DFT results

## orthorhombic MgCoCrS4 (No. 74), V_{S}× (next to 2 Co, 1 Cr and 1 Mg), 28 atoms per supercell
PBEsol+DMFT results
largest lasting moment of a d shell in the paramagnet: 3.296 μB
largest instantaneous moment of a d shell: 3.496 μB

## monoclinic Mg4TiSiO8 (No. 12), V_{Mg}× (6-fold site), 28 atoms per supercell
B1WC results
computed widest gap near the Fermi level: 2.113 eV
computed gap between filled and empty levels: 0.886 eV
net spin moment of the cell: 2 μB
largest spin moment on one atom: 0.518 μB

## ceria (CeO2) (Fm-3m), (111) surface, 6.2 Å film
r²SCAN-L results
electron affinity: 4.33 eV
measured: CeO2 (Fm-3m): electron affinity 4 eV (from conduction band minimum versus vacuum)

## Mg2Pd2Ga3, (001) film, about 12 Å thick (on the ordered crystal's own axes), with Zn for the outermost Ga
DFT-HSE06 results
work function: 3.87 eV

## CaY2O4 (Fd-3m)
DFT-HSE06 results
formation energy: -3.49 eV/atom

## cubic Sr4Zn (No. 221), Ga_{Zn}, sublattice concentration 1/8
r²SCAN+SOC results
density of states within about 0.4 eV of the Fermi level: 1.252 states/eV per atom

## rock-salt GaN (No. 225), Fe_{Ga}, sublattice concentration 1/27
DFT-HSE06 results
computed gap between filled and empty levels: 1.816 eV

## Mg3RhAl3Si2 (P-62m), (10-10) surface, 17.4 Å film
HISS results
density of states within about 0.2 eV of the Fermi level: 0.275 states/eV per atom

## MoRuAl4 (Cmmm), (010) surface, 4.2 Å film
DFT-r2SCAN results
remark: doubtful
work function: 3.50 eV

## hexagonal La4MnOSe6 (No. 186), Hf_{La} (site 1 of 2), sublattice concentration 1/8
DFT-HSE06 results
computed widest gap near the Fermi level: 2.038 eV
net spin moment of the cell: 9 μB
largest spin moment on one atom: 4.450 μB

## Cd2Hg2SeTe3 (Pm), Mn substituting for Cd (next to 1 Se and 3 Te), 1 in 8
WC results
remark: doubtful: it includes the strain energy of another functional's geometry
substitution energy: 0.72 eV

## orthorhombic Ga2AlP2Sb (No. 44)
DFT-PBEsol results
shear modulus (Hill average): 41.92 GPa
Young's modulus (Hill average): 105.2 GPa
Poisson's ratio (Hill average): 0.255
Vickers hardness (empirical estimate): 6.330 GPa
longitudinal speed of sound in a polycrystal: 5.470 km/s

## tetragonal TaNb4Si3 (No. 140), (101) surface plane, film 9.0 angstroms in thickness
DFT-HSE06 results
remark: doubtful: it includes the strain energy of another functional's geometry
surface energy: 2.36 J/m2

## tetragonal Sc2As (No. 129), (001) surface plane, film 22.3 angstroms in thickness
DFT-r2SCAN results
density of states within about 0.2 eV of the Fermi level: 0.856 states/eV per atom

## Rb2AgAuH6 (I4/mmm)
DFT (LDA) results
hole mass (harmonic mean over directions): 0.398 m_e

## Sc5Co (C2/m)
DFT-r2SCAN results
shortest distance between two atoms: 2.612 Å

## trigonal TiMoN2 (No. 164)
DFT-r2SCAN results
density of states within about 0.2 eV of the Fermi level: 0.331 states/eV per atom
mean Fermi velocity: 3.427 10⁵ m/s

## cubic Cs2CrF6 (No. 225)
PBEsol+SOC results
magnetic moment: 0.22 μB/atom

## trigonal Ga5AlP3As3 (No. 156), V_{As}× (site 1 of 3), 36 atoms per supercell
DFT-PBEsol results
remark: doubtful
net spin moment of the cell: 0.500 μB
largest spin moment on one atom: 0.046 μB

## orthorhombic Cd2ZnSeTe2 (No. 36), (100) surface plane, film 13.2 angstroms in thickness
DFT-PBEsol results
computed smallest direct gap: 1.397 eV

## tetragonal HfCuSn (No. 139)
WC results
density of states within about 0.4 eV of the Fermi level: 0.379 states/eV per atom

## monoclinic Nb3Rh7 (No. 12), (100) surface plane, film 13.7 angstroms in thickness
DFT-r2SCAN results
mean distance to the nearest neighbour: 2.608 Å
distance between the film's outermost nuclei: 12.12 Å
shortest distance between two atoms: 2.490 Å

## orthorhombic Cu3SbTe4 (No. 42)
DFT (LDA) results
computed band gap: 0.00 eV

## tetragonal Mg2Pt5As2 (No. 123)
DFT-PBEsol results
density of states within about 0.4 eV of the Fermi level: 0.340 states/eV per atom
highest zone-centre vibration of the computed cell: 315.4 cm⁻¹

## rhombohedral In3Te4 (No. 166), Li_{In} (site 1 of 2), sublattice concentration 1/12
DFT-r2SCAN results
density of states within about 0.4 eV of the Fermi level: 0.188 states/eV per atom

## ferroelectric LiTaO3 (No. 161), Te_{Ta}, 25% Te-doped
DFT-r2SCAN results
net spin moment of the cell: 1 μB
largest spin moment on one atom: 0.165 μB

## monoclinic RbHS (No. 11), (010) surface plane, film 5.0 angstroms in thickness
evGW0@r²SCAN results
remark: doubtful
computed band gap: 6.75 eV

## rhombohedral Sn2Se3 (No. 166), nanosheet, 3L
DFT-r2SCAN results
work function: 5.04 eV

## monoclinic Co4NiPt4Cu (No. 8)
EAM (force field) results
bulk modulus: 198 GPa

## monoclinic Mg2ZnN2 (No. 12)
DFT-r2SCAN results
lattice constant a: 11.13 Å
lattice constant b: 3.872 Å
lattice constant c: 7.378 Å

## FeIrGa (P-62m), (10-10) surface, 4.1 Å film
optPBE-vdW results
work function: 4.92 eV

## rhombohedral SrIr2CuGa4 (No. 166), (11-20) surface plane, film 6.3 angstroms in thickness
DFT-r2SCAN results
work function: 4.09 eV